Calculated properties

formula & symmetry & case & theory & ¹¹⁵In nuclear quadrupole coupling constant [MHz] & Voronoi spin population of the atom [electrons] \\
\hline
bixbyite In$_{2}$O$_{3}$ & #206 & substitutional nitrogen on the oxygen site paired with substitutional nitrogen on the oxygen site ($\mathrm{N_{O}}$–$\mathrm{N_{O}}$), charge +3, spin 1/2, about C1 symmetry, nucleus: In with 5 O at 2.08 to 2.17 Å, 2.75 Å from the atom with the most spin & PBEsol on HSE06 geometries & 218 & 0.009 \\